DFT results

Formula, Case, Theory, Remark, Shortest projectile–atom distance in the 1 fs snapshot [Å], Shortest projectile–atom distance in the 6 fs snapshot [Å], Shortest projectile–atom distance in the 11 fs snapshot [Å], Shortest projectile–atom distance in the 16.1 fs snapshot [Å], Shortest projectile–atom distance in the 21.4 fs snapshot [Å], Shortest projectile–atom distance in the 26.5 fs snapshot [Å]
clean TiN(100) surface, "one impact of a neutral 35 eV Ar atom, θi = 0° from the normal, aim point 0.1 Å off the center of the widest top-layer gap, impact parameter b = 1.40 Å (top N) and 1.58 Å (top N), T_slab = 0 K, depth = 0 at the topmost host atom, positive downward", r2SCAN molecular dynamics, "one trajectory, not a mean", 4.07, 3.47, 2.89, 2.35, 1.95, 1.76